Computed values

| Crystal | Symmetry | System | Functional | Computed energy gap [eV] |
|---|---|---|---|---|
| CrSbBi | C2/m | on the lattice of MoSbBi | HSE06 | 0.00 |
| Y2C3N6 | #12 | under biaxial strain of +2.4% in the (001) plane, other dimensions fixed | HSE06 | 3.64 |